Calculated properties

formula & space group & case & theory & remark & substitution energy [eV] \\
\hline
WAl12 & Im-3 & V substituting for W, 1 in 4 & r2SCAN+SOC & doubtful & -0.04 \\
Ba$_{3}$ZrRu$_{2}$O$_{9}$ (barium zirconium ruthenium oxide) & P6$_{3}$/mmc, hexagonal & chlorine substituting for oxygen (next to 2 Ru), 1 in every 18 substituted & MACE-MPA-0 (machine-learned potential) & - & 1.61 \\
ZrSnPtS$_{6}$ (zirconium tin platinum sulfide) & P3m1, trigonal & tantalum substituting for zirconium, 1 in every 4 substituted & rVV10 & - & 1.89 \\
Hf5Si3 & P-31m & Pd substituting for Hf (15-fold site), 1 in 30 & r2SCAN+SOC & doubtful: it includes the strain energy of another functional's geometry & 1.22 \\
Sc$_{3}$VO$_{7}$ (scandium vanadium oxide) & C222$_{1}$, orthorhombic & zirconium substituting for vanadium, 1 in every 4 substituted & DFT (r2SCAN) & - & -0.15 \\
Ti$_{5}$Cu intermetallic & Cmmm, orthorhombic & nickel substituting for copper, 1 in every 6 substituted & hybrid DFT (HSE06) & - & -0.48 \\
tetragonal strontium titanate & - & sulfur substituting for oxygen (6-fold site), 1 in every 24 substituted & DFT (r2SCAN) & - & 4.44 \\
2H-CuAlO2 & P63/mmc & Ag substituting for Cu, 1 in 8 & BEEF-vdW & doubtful: it includes the strain energy of another functional's geometry & 0.64 \\
Ti3AlC2 & P63/mmc & S substituting for C, 1 in 16 & MACE-MPA-0 (machine-learned potential) & - & 0.48 \\
BeAl$_{2}$SiN$_{4}$ & I$\bar{4}$2m, tetragonal & mercury substituting for aluminum, 1 in every 16 substituted & SevenNet-0 (machine-learned potential) & - & 6.71 \\
KNaRu$_{2}$O$_{6}$ (potassium sodium ruthenium oxide) & C2/c, monoclinic & barium substituting for potassium, 1 in every 4 substituted & PET-OMat-S (machine-learned potential) & not the ground state & -2.17 \\
Y2Ir4CuP3 & P-4m2 & C substituting for P (4-fold site), 1 in 12 & DFT (r2SCAN) & - & 3.11 \\